Computed values

[r²SCAN+rVV10] tetragonal Pb₃SnTe₄ (P4/mmm, no. 123), (111) surface, top layer a half layer of SnTe, then PbTe, from the bulk band edges: CBM depth below vacuum = 3.8 eV
[r2SCAN] monoclinic Ru₂SeS₃ (P2₁, no. 4), (010) surface, top layer 2 S, then 2 Ru, from the bulk band edges: CBM depth below vacuum = 4.7 eV
[r²SCAN+rVV10] C2H5AgN2O5 (P21/c), (010) surface, ending in Ag over O, from the bulk band edges: CBM depth below vacuum = 2.5 eV
[r2SCAN] KPO2F2 (Pnma), (210) surface, ending in F over OF, from the bulk band edges: CBM depth below vacuum = 1.5 eV
[r2SCAN] sulvanite Cu₃VS₄, (100) surface, top layer a half layer of Cu, then 2 S, from the bulk band edges: CBM depth below vacuum = 3.3 eV
[r²SCAN+rVV10] monoclinic AgInAl₄Se₈ (C2, no. 5), (001) surface, top layer AgAlSe₂, then AlSe, from the bulk band edges: CBM depth below vacuum = 5.5 eV
[HSE06] monoclinic Y₂ZnO₄ (C2/m, no. 12), (100) surface, top layer O, then O and Y, from the bulk band edges: CBM depth below vacuum = 2.6 eV
[r²SCAN+U] orthorhombic GdVO₃, (100) surface, top layer 2 O, then Gd, from the bulk band edges: CBM depth below vacuum = 3.2 eV
[r²SCAN+rVV10] BaSrCa2S4 (Imma), (001) surface, ending in S over SrCa, from the bulk band edges: CBM depth below vacuum = 2.5 eV
[HSE06] monoclinic Ca₂MnAl₂Si₃O₁₂(OH) (P2₁/m, no. 11), (100) surface, top layer Ca, then O, O and O, from the bulk band edges: CBM depth below vacuum = 2.7 eV
[r²SCAN+rVV10] triclinic C₁₂H₈Cl₂CoN₄S₂ (P1̄, no. 2), (100) surface, top layer H, then Cl, a half layer of C, H, C, CS (out of C₂HS), 2 C, N, a half layer of H and CHN, from the bulk band edges: CBM depth below vacuum = 3.9 eV
[r²SCAN+rVV10] monoclinic BaSb₂F₈ (C2/m, no. 12), (100) surface, top layer F, then Sb, from the bulk band edges: CBM depth below vacuum = 2.9 eV
[HSE06] tetragonal Ba₂Cu₂CoO₂S₂ (I4/mmm, no. 139), (101) surface, top layer a half layer of Ba, then Cu, from the bulk band edges: CBM depth below vacuum = 1.7 eV
[HSE06] Ba3BAsS7 (Pnma), (010) surface, ending in half a plane of S over half a plane of S and Ba3BAsS3, from the bulk band edges: CBM depth below vacuum = 3.8 eV
[HSE06] Sr3NiNb2O9 (P-3m1), (0001) surface, ending in half a plane of Ni over SrO3, from the bulk band edges: CBM depth below vacuum = 1.2 eV
[HSE06] monoclinic CaGe₄O₉ (C2, no. 5), (001) surface, top layer O, then Ge, from the bulk band edges: CBM depth below vacuum = 3.9 eV
[r²SCAN+U] monoclinic BaCaCrF₇ (P2/c, no. 13), (010) surface, top layer a half layer of F, then 2 F, from the bulk band edges: CBM depth below vacuum = 3.2 eV
[r²SCAN+U] orthorhombic MnGeO₄ (Cmmm, no. 65), (110) surface, top layer O, then Mn, from the bulk band edges: CBM depth below vacuum = 7.0 eV
[r2SCAN] NaCl-type LaN, (311) surface, top layer a half layer of La, then N, from the bulk band edges: CBM depth below vacuum = 1.8 eV
[r2SCAN] rhombohedral Li₄TaNb₃O₁₂ (R3, no. 146), (101̄0) surface, top layer 4 O, then Li₄TaNb₃O₄, from the bulk band edges: CBM depth below vacuum = 4.3 eV
[HSE06] hexagonal LiMg(NH₃)₂(BH₄)₃ (P6₃/m, no. 176), (101̄0) surface, top layer 2 H, then H, from the bulk band edges: CBM depth below vacuum = -0.9 eV
[r2SCAN] cubic Ag₃Sn₂Ge₃P₆ (I4̄3m, no. 217), (110) surface, top layer 2 Ag, then Ge₂P₃, from the bulk band edges: CBM depth below vacuum = 4.4 eV
[r²SCAN+U] rhombohedral CrMoF₆ (R3̄, no. 148), (011̄2) surface, top layer F, then 2 F, from the bulk band edges: CBM depth below vacuum = 4.9 eV
[HSE06] orthorhombic CuInTeS (I2₁2₁2₁, no. 24), (011) surface, top layer Cu, then S, from the bulk band edges: CBM depth below vacuum = 4.6 eV